First-principles data

Task: estimate the r²SCAN result for NpRhSrO6 in P-31c, #163.
Answer: oxygen 2p occupation number per atom 4.6 and O 2p-band center vs. VBM (occupied states) -3.47 eV